{"compound": "saddle point for the gas-phase Rh(CH2CHCH2)3 + GeH4 → RhH(CH2CHCH2)2 + GeH3CH2CHCH2 ligand-exchange reaction", "system": "singlet path", "method": "ωB97X-D3(BJ)", "interatomic distance R(Ge-C) of the incipient bond [Å]": 2.17, "MBO of the forming Ge–C bond": 0.68}